Calculated properties

| Crystal | Space group | Theory | Remark | Θ_D (elastic) [K] |
|---|---|---|---|---|
| ScNi₄Al | Cmmm | PBEsol | - | 495.5 |
| SrSnTe₂ | R-3m | PBEsol | - | 205.2 |
| CaPdAuAg | I-4m2 | PBEsol | - | 244.0 |
| Ca₂NiPtIn₄ | Amm2 | HSE06 | - | 255.2 |
| LaPdTe | P-6m2 | rev-vdW-DF2 | - | 238.2 |
| Ga2TaNbO8 | P2 | PBEsol | - | 523.1 |
| ZrNiSi | Pnma | r2SCAN | - | 539.9 |
| GaAl₃BAs₅ | R3m | PBEsol | - | 382.5 |
| BaPdLiGa | R3m | PBEsol | - | 183.8 |
| Ba₂IrH₅ | I4mm | SOGGA | - | 227.1 |
| HfSc₃Ir₂ | Fmm2 | HSE06 | - | 191.5 |
| Pt2Cu3Ni3 | Fmmm | HSEsol | doubtful | 315.9 |